HfGe$_{4}$SiN$_{8}$ (space group R3m), neutral Vac$_\text{N}$ center (next to 1 Si), cell size N$_{atoms}$ = 28 / mTASK / calculated largest spacing between adjacent energy levels near the Fermi level 0.462 eV / calculated occupied-unoccupied gap 0.000 eV
LiBC$_{4}$N$_{4}$ (space group P$\bar{4}$3m), Ga$_\text{B}$ center, site fraction 1/4 / revPBE0 / calculated largest spacing between adjacent energy levels near the Fermi level 8.730 eV / calculated occupied-unoccupied gap 8.730 eV
Mg$_{3}$HgTe$_{4}$ (space group P$\bar{4}$3m), Ga$_\text{Hg}$ center, site fraction 1/4 / DFT (r2SCAN) / calculated largest spacing between adjacent energy levels near the Fermi level 1.190 eV / calculated occupied-unoccupied gap 0.000 eV
RbNa$_{2}$AuO$_{2}$ (space group Pnnm) / hybrid DFT (HSE06) / calculated largest spacing between adjacent energy levels near the Fermi level 3.522 eV / calculated occupied-unoccupied gap 3.522 eV
hexagonal BaNiO₃ (space group P6₃mc), As at the Ni position, 1 in every 6 substituted / hybrid DFT (HSE06) / calculated largest spacing between adjacent energy levels near the Fermi level 1.369 eV / calculated occupied-unoccupied gap 1.150 eV / total magnetization of the cell 1 μ_B / max. atomic spin moment m$_{s}$ 0.799 μ_B
CaHCl2 (space group P-1) / DFT-LDA / calculated largest spacing between adjacent energy levels near the Fermi level 5.554 eV / calculated occupied-unoccupied gap 5.554 eV
La$_{2}$TeH$_{4}$ (space group R$\bar{3}$m), P$_\text{Te}$ center, dopant: P, 14.3% / ωB97X (remark: doubtful: the cells may be in different spin or electronic states, so their differences needn't come from the stated change) / calculated largest spacing between adjacent energy levels near the Fermi level 5.121 eV / calculated occupied-unoccupied gap 5.121 eV
BaVO$_{3}$Cl (space group Pnma) / rev-vdW-DF2 / calculated largest spacing between adjacent energy levels near the Fermi level 2.321 eV / calculated occupied-unoccupied gap 2.321 eV
BaO$_{8}$Cl$_{2}$ (space group Fddd), P$_\text{O}$ center (2-fold site), site fraction 1/32 / PBEsol+D3(BJ) / calculated largest spacing between adjacent energy levels near the Fermi level 1.923 eV / calculated occupied-unoccupied gap 0.785 eV
Mg$_{3}$Zn$_{3}$S$_{4}$Se$_{2}$ (space group P3m1), Ga$_\text{Zn}$ center (site 2 of 3), site fraction 1/12 / r2SCAN+D3(BJ) (remark: doubtful: the moment doesn't fit the electron count, so bands are partly filled on this k-mesh) / calculated largest spacing between adjacent energy levels near the Fermi level 1.570 eV / calculated occupied-unoccupied gap 0.000 eV
Cd$_{2}$Sn$_{2}$PAs$_{3}$ (space group C2), Zn$_\text{Cd}$ center, site fraction 1/8 / hybrid DFT (HSE06) / calculated largest spacing between adjacent energy levels near the Fermi level 0.519 eV / calculated occupied-unoccupied gap 0.519 eV
Ca$_{4}$N$_{2}$Se (space group Cmcm), Br$_\text{Se}$ center, site fraction 1/4 / DD-RSH-CAM / calculated largest spacing between adjacent energy levels near the Fermi level 0.840 eV / calculated occupied-unoccupied gap 0.000 eV
CaCu$_{2}$SiS$_{4}$ (space group I$\bar{4}$2m), neutral Vac$_\text{Si}$ center, cell size N$_{atoms}$ = 32 / DD-r2SCANH / calculated largest spacing between adjacent energy levels near the Fermi level 1.908 eV / total magnetization of the cell 3.998 μ_B / max. atomic spin moment m$_{s}$ 0.263 μ_B
CaI2 (space group R-3m), Te substituting for I, 1 in 24 / rVV10 / calculated largest spacing between adjacent energy levels near the Fermi level 2.579 eV / calculated occupied-unoccupied gap 0.285 eV [experiment: undoped CaI2 (P-3m1): band gap = 6.0 eV]
K$_{4}$Zr$_{5}$O$_{12}$ (space group P$\bar{3}$m1) / DFT (PBEsol) / calculated largest spacing between adjacent energy levels near the Fermi level 3.193 eV / calculated occupied-unoccupied gap 3.193 eV
LaAgOSe (space group P4/nmm), neutral H$_\text{i}$ center, cell size N$_{atoms}$ = 32 / hybrid DFT (HSE06) / calculated largest spacing between adjacent energy levels near the Fermi level 2.043 eV / calculated occupied-unoccupied gap 0.000 eV